DFT results

When a gallium dopant on a zinc site (Ga_Zn) in zinc-blende ZnTe is calculated with HSE06, the Ga–Te nearest-neighbour bond length for charge +1 is 2.64 angstrom and the off-center displacement of Ga (charge state +1) is 0.00 angstrom.